Calculated properties

With DFT (PBEsol), we obtain for LiCuO2 [C2/m] (pressure: 2.5 GPa) an a-axis length of 5.630 Å, a cell length b of 2.699 Å, a c-axis length of 5.477 Å, a mass density of 4.719 g/cm3, an average nearest-neighbor distance of 1.889 Å and a min. Li–1NN distance of 2.067 Å.
With DFT (PBEsol), we obtain for Si2GeN4 [P21/m] (uniaxial strain ε = +1% along [010]) an a-axis length of 7.725 Å, a cell length b of 2.995 Å, a c-axis length of 7.757 Å, a mass density of 3.934 g/cm3, an average nearest-neighbor distance of 1.750 Å and a min. Ge–1NN distance of 1.824 Å.
Calculations on SnPtS2Se2 [Pm] (uniaxial strain ε = -1.2% along [010]) with PBE+D3(BJ) yield an a-axis length of 6.432 Å, a cell length b of 3.664 Å, a c-axis length of 10.89 Å, a mass density of 6.931 g/cm3, an average nearest-neighbor distance of 2.535 Å and a min. S–1NN distance of 2.425 Å.
With DFT (PBE), we obtain for ordered RuGe0.5Si0.5 [Fm-3m] an a-axis length of 5.977 Å, a mass density of 9.421 g/cm3 and an average nearest-neighbor distance of 2.588 Å.